| Crystal | Case | Theory | Remark | Reaction energy of ligand uptake [eV] |
|---|---|---|---|---|
| fluorinated (-111) surface of monoclinic HfO2 with 18.3 F atoms per nm² | reaction Hf* + F* + iPrOH(g) → Hf(OiPr)* + HF(g) at a top Hf atom (originally bonded to 6 F; already out on the surface, 6.3 Å from its lattice site), in a rebuilt form of the surface, 1.31 nm² cell | ωB97M-V//r²SCAN+rVV10 | not checked against measurements; a state may be metastable; the surface has many rebuilt forms, and lower ones may exist; the surface is metastable, as it has a lower form | 0.23 |